First-principles data

| formula | symmetry | theory | bulk modulus [GPa] |
|---|---|---|---|
| hexagonal CaNiAs | P6̄m2, no. 187 | r2SCAN meta-GGA | 82 |
| Mg2NiRh2PdZn2 | P-4m2 | r2SCAN meta-GGA | 146 |